Computed values

At the detailed balance with unit sticking on r²SCAN+rVV10//rev-vdW-DF2 level, AlH$_{3}$ adsorbed on the Ru(0001) surface (remark: the same calculation in rev-vdW-DF2 missed its lab check on binding energies) shows a log10 k$_{des}$ (s⁻¹) at 200 °C of -27.3, a log10 k$_{des}$ (s⁻¹) at 300 °C of -19.8 and a log10 k$_{des}$ (s⁻¹) at 400 °C of -14.5.
At the detailed balance with unit sticking on r²SCAN+rVV10//rev-vdW-DF2 level, CH$_{3}$CH$_{2}$CH$_{2}$CH$_{3}$ adsorbed on the Mo(110) surface (remark: the same calculation in rev-vdW-DF2 missed its lab check on binding energies) shows a log10 k$_{des}$ (s⁻¹) at 200 °C of 9.4, a log10 k$_{des}$ (s⁻¹) at 300 °C of 10.5 and a log10 k$_{des}$ (s⁻¹) at 400 °C of 11.1.
According to detailed balance with unit sticking on r²SCAN+rVV10//rev-vdW-DF2, AlClF$_{2}$ adsorbed on the Al/Rh termination of RhAl(110) (remark: the same calculation in rev-vdW-DF2 missed its lab check on binding energies; some starts fell apart, so it may be short-lived) has a log10 k$_{des}$ (s⁻¹) at 200 °C of -6.6, a log10 k$_{des}$ (s⁻¹) at 300 °C of -2.5 and a log10 k$_{des}$ (s⁻¹) at 400 °C of 0.3.
According to detailed balance with unit sticking on rev-vdW-DF2, MoO$_{2}$Cl$_{2}$ adsorbed on the Si-terminated (112) surface of tetragonal MoSi$_{2}$ (remark: this method missed its lab check on binding energies; some starts fell apart, so it may be short-lived) has a log10 k$_{des}$ (s⁻¹) at 200 °C of -12.6, a log10 k$_{des}$ (s⁻¹) at 300 °C of -7.3 and a log10 k$_{des}$ (s⁻¹) at 400 °C of -3.5.
At the detailed balance with unit sticking on rev-vdW-DF2 level, SiF$_{4}$ on the Ni/Si-terminated NiSi(010) surface (b < a < c setting) (remark: this method missed its lab check on binding energies) shows a log10 k$_{des}$ (s⁻¹) at 200 °C of 13.2, a log10 k$_{des}$ (s⁻¹) at 300 °C of 13.4 and a log10 k$_{des}$ (s⁻¹) at 400 °C of 13.5.
At the detailed balance with unit sticking on optB88-vdW//rev-vdW-DF2 level, CH$_{2}$NH adsorbed at the Al-terminated γ-TiAl(110) surface (remark: the same calculation in rev-vdW-DF2 missed its lab check on binding energies) shows a log10 k$_{des}$ (s⁻¹) at 200 °C of 1.3, a log10 k$_{des}$ (s⁻¹) at 300 °C of 4.2 and a log10 k$_{des}$ (s⁻¹) at 400 °C of 6.2.
According to detailed balance with unit sticking on rev-vdW-DF2, BHCl$_{2}$ adsorbed on the Co(0001) surface (remark: this method missed its lab check on binding energies) has a log10 k$_{des}$ (s⁻¹) at 200 °C of -0.4, a log10 k$_{des}$ (s⁻¹) at 300 °C of 2.5 and a log10 k$_{des}$ (s⁻¹) at 400 °C of 4.6.
According to detailed balance with unit sticking on r²SCAN+rVV10//rev-vdW-DF2, CO2 adsorbed on Si-terminated NbSi2(10-12) (remark: the same calculation in rev-vdW-DF2 missed its lab check on binding energies; the surface itself rearranges; some starts fell apart, so it may be short-lived) has a log10 k$_{des}$ (s⁻¹) at 200 °C of 9.3, a log10 k$_{des}$ (s⁻¹) at 300 °C of 10.5 and a log10 k$_{des}$ (s⁻¹) at 400 °C of 11.2.
According to detailed balance with unit sticking on rev-vdW-DF2, BH$_{2}$Cl adsorbed on the Rh(211) surface (remark: this method missed its lab check on binding energies) has a log10 k$_{des}$ (s⁻¹) at 200 °C of -10.0, a log10 k$_{des}$ (s⁻¹) at 300 °C of -5.3 and a log10 k$_{des}$ (s⁻¹) at 400 °C of -2.0.
According to detailed balance with unit sticking on r²SCAN+rVV10//rev-vdW-DF2, Br(ads) on HfN(100), Hf/N-terminated (remark: the same calculation in rev-vdW-DF2 missed its lab check on binding energies; the program warned about an electronic state) has a log10 k$_{des}$ (s⁻¹) at 200 °C of -34.9, a log10 k$_{des}$ (s⁻¹) at 300 °C of -26.4 and a log10 k$_{des}$ (s⁻¹) at 400 °C of -20.4.
At the detailed balance with unit sticking on optB88-vdW//rev-vdW-DF2 level, CH$_{2}$CHCCH adsorbed on the Al/Ir termination of IrAl(110) (remark: the same calculation in rev-vdW-DF2 missed its lab check on binding energies) shows a log10 k$_{des}$ (s⁻¹) at 200 °C of -8.5, a log10 k$_{des}$ (s⁻¹) at 300 °C of -3.7 and a log10 k$_{des}$ (s⁻¹) at 400 °C of -0.3.
At the detailed balance with unit sticking on rev-vdW-DF2 level, C$_{6}$H$_{6}$ on Si-terminated C54-TiSi$_{2}$(111) (remark: this method missed its lab check on binding energies) shows a log10 k$_{des}$ (s⁻¹) at 200 °C of 10.6, a log10 k$_{des}$ (s⁻¹) at 300 °C of 11.3 and a log10 k$_{des}$ (s⁻¹) at 400 °C of 11.8.
At the detailed balance with unit sticking on optB88-vdW//rev-vdW-DF2 level, AlF$_{3}$ adsorbed on the Al/Ni termination of NiAl(110) (remark: the same calculation in rev-vdW-DF2 missed its lab check on binding energies) shows a log10 k$_{des}$ (s⁻¹) at 200 °C of -3.3, a log10 k$_{des}$ (s⁻¹) at 300 °C of 0.2 and a log10 k$_{des}$ (s⁻¹) at 400 °C of 2.6.
According to detailed balance with unit sticking on r²SCAN+rVV10//rev-vdW-DF2, SiHCl$_{3}$ adsorbed on the W(110) surface (remark: the same calculation in rev-vdW-DF2 missed its lab check on binding energies; some starts fell apart, so it may be short-lived) has a log10 k$_{des}$ (s⁻¹) at 200 °C of 9.0, a log10 k$_{des}$ (s⁻¹) at 300 °C of 10.2 and a log10 k$_{des}$ (s⁻¹) at 400 °C of 11.0.
At the detailed balance with unit sticking on r²SCAN+rVV10//rev-vdW-DF2 level, SiH4 adsorbed on Si-terminated Mo3Si(110) (remark: the same calculation in rev-vdW-DF2 missed its lab check on binding energies) shows a log10 k$_{des}$ (s⁻¹) at 200 °C of 0.7, a log10 k$_{des}$ (s⁻¹) at 300 °C of 3.4 and a log10 k$_{des}$ (s⁻¹) at 400 °C of 5.3.
At the detailed balance with unit sticking on optB88-vdW//rev-vdW-DF2 level, Zn(C2H5)2 adsorbed on Ir(111) (remark: the same calculation in rev-vdW-DF2 missed its lab check on binding energies; some starts fell apart, so it may be short-lived) shows a log10 k$_{des}$ (s⁻¹) at 200 °C of -0.5, a log10 k$_{des}$ (s⁻¹) at 300 °C of 2.8 and a log10 k$_{des}$ (s⁻¹) at 400 °C of 5.1.
At the detailed balance with unit sticking on optB88-vdW//rev-vdW-DF2 level, AlH2(Me-amd) adsorbed on Ni(111) (Me-amd: N,N'-dimethylacetamidinate) (remark: the same calculation in rev-vdW-DF2 missed its lab check on binding energies; some starts fell apart, so it may be short-lived) shows a log10 k$_{des}$ (s⁻¹) at 200 °C of -1.9, a log10 k$_{des}$ (s⁻¹) at 300 °C of 1.9 and a log10 k$_{des}$ (s⁻¹) at 400 °C of 4.5.
At the detailed balance with unit sticking on rev-vdW-DF2 level, CH3 adsorbed on Ni-terminated δ-Ni2Si(100) (axes b < a < c) (remark: this method missed its lab check on binding energies) shows a log10 k$_{des}$ (s⁻¹) at 200 °C of -5.4, a log10 k$_{des}$ (s⁻¹) at 300 °C of -1.6 and a log10 k$_{des}$ (s⁻¹) at 400 °C of 1.1.
According to detailed balance with unit sticking on r²SCAN+rVV10//rev-vdW-DF2, CH$_{3}$CCH adsorbed on RhSi(011) (MnP type, b < a < c setting) with Si termination (remark: the same calculation in rev-vdW-DF2 missed its lab check on binding energies) has a log10 k$_{des}$ (s⁻¹) at 200 °C of -5.8, a log10 k$_{des}$ (s⁻¹) at 300 °C of -1.7 and a log10 k$_{des}$ (s⁻¹) at 400 °C of 1.2.
At the detailed balance with unit sticking on r²SCAN+rVV10//rev-vdW-DF2 level, AlCl adsorbed on the Cu(111) surface (remark: the same calculation in rev-vdW-DF2 missed its lab check on binding energies) shows a log10 k$_{des}$ (s⁻¹) at 200 °C of -11.8, a log10 k$_{des}$ (s⁻¹) at 300 °C of -7.1 and a log10 k$_{des}$ (s⁻¹) at 400 °C of -3.8.
According to detailed balance with unit sticking on rev-vdW-DF2, surface-bound Al(N(CH$_{3}$)$_{2}$)Cl$_{2}$ on CoAl (110), Al/Co-terminated (remark: this method missed its lab check on binding energies; some starts fell apart, so it may be short-lived) has a log10 k$_{des}$ (s⁻¹) at 200 °C of -5.8, a log10 k$_{des}$ (s⁻¹) at 300 °C of -1.7 and a log10 k$_{des}$ (s⁻¹) at 400 °C of 1.2.
According to detailed balance with unit sticking on rev-vdW-DF2, HBr adsorbed on the Si-terminated (112) surface of tetragonal WSi$_{2}$ (remark: this method missed its lab check on binding energies) has a log10 k$_{des}$ (s⁻¹) at 200 °C of 11.5, a log10 k$_{des}$ (s⁻¹) at 300 °C of 11.9 and a log10 k$_{des}$ (s⁻¹) at 400 °C of 12.2.
At the detailed balance with unit sticking on rev-vdW-DF2 level, CH3CH(CH3)NH2 adsorbed on Al-terminated θ-CuAl2(001) (remark: this method missed its lab check on binding energies) shows a log10 k$_{des}$ (s⁻¹) at 200 °C of 5.4, a log10 k$_{des}$ (s⁻¹) at 300 °C of 7.3 and a log10 k$_{des}$ (s⁻¹) at 400 °C of 8.7.
According to detailed balance with unit sticking on optB88-vdW//rev-vdW-DF2, adsorbed Al(C$_{2}$H$_{5}$)I$_{2}$ on Al-terminated Al$_{3}$Ta(110) (remark: the same calculation in rev-vdW-DF2 missed its lab check on binding energies) has a log10 k$_{des}$ (s⁻¹) at 200 °C of -4.9, a log10 k$_{des}$ (s⁻¹) at 300 °C of -0.9 and a log10 k$_{des}$ (s⁻¹) at 400 °C of 1.9.